CuGaGe2N4 in I-4, tetragonal | HSE06 | computed energy gap: 1.8 eV
LuB3O6 in Cc | G0W0 with spin-orbit coupling | computed energy gap: 8.4 eV
DyInI3Br in Pc, monoclinic | HSE06 (remark: 4f levels left out) | computed energy gap: 3.1 eV
Ba11InSb2As7 in Iba2, orthorhombic | r²SCAN+rVV10 | computed energy gap: 1.1 eV
CuIn3Se5 in P1 | HSE06 | computed energy gap: 1.2 eV [experiment: CuIn3Se5 (phase not stated): band gap = 1.23 eV]
FeAsO4 in Cmmm | HSE06 | computed energy gap: 3.0 eV
CuAuSiTe3 in P21, monoclinic | HSE06 | computed energy gap: 0.9 eV
Bi2TiO5 in Cmc21, orthorhombic | DD-RSH-CAM with spin-orbit coupling | computed energy gap: 4.4 eV
nitryl fluoride in Aea2, orthorhombic | HSE06 | computed energy gap: 6.7 eV
TlLa2NbMo2O12 in P-1, triclinic | r2SCAN | computed energy gap: 3.1 eV
Li2Mg12ScAlO16 in Pmmm, orthorhombic | r²SCAN+rVV10 | computed energy gap: 5.6 eV
ZnGa4ON4 in P63mc, hexagonal | HSE06 | computed energy gap: 2.6 eV
Os3O8Br2 in I4/mmm, tetragonal | r²SCAN+rVV10 | computed energy gap: 0.0 eV
CaMgNi2H6 in Fm-3m, cubic | PBEsol | computed energy gap: 0.0 eV
Ir4Ge3Sb6Te3 in R-3, rhombohedral | HSE06 | computed energy gap: 1.0 eV
NaTaO2 in P-6m2, hexagonal, start: r²SCAN | GW (G0W0@r²SCAN) | computed energy gap: 2.2 eV
ternary skutterudite Ge3Ir2Se3 in R-3 | HSE06 | computed energy gap: 1.4 eV
CuAuAl2Te4 in I-42m, tetragonal | HSE06 | computed energy gap: 1.2 eV
trifluorosulfonium tetrafluoroborate in P23, cubic | HSE06 | computed energy gap: 7.7 eV
AuIn3Te5 in R3 | r²SCAN+rVV10 | computed energy gap: 0.9 eV
Sb4TeSe5 in R3m, rhombohedral | r²SCAN+rVV10 | computed energy gap: 0.1 eV
SrBiGaTiO6 in Pm, monoclinic | r2SCAN | computed energy gap: 3.2 eV
Hf5Si3 in I4/mcm | PBEsol | computed energy gap: 0.0 eV
silicon disulfide in Fdd2, orthorhombic | HSE06 | computed energy gap: 4.1 eV